Simulation summary

InGaZnO4 in the amorphous state, Ga atom (bonded to 4 O; 3.18 Å from the defect) at an O vacancy holding one H (charge +1; as H on metal; the missing O was bonded to 2 Ga and 1 Zn; nearest metals Zn at 2.2 Å, Ga at 2.2 Å, Ga at 2.4 Å, Zn at 2.8 Å and Ga at 3.2 Å) by LAK on r2SCAN geometries (remark: such values missed their lab check; a learned potential made the glass) -> ⁷¹Ga NMR quadrupolar coupling parameter C_Q -18.2 MHz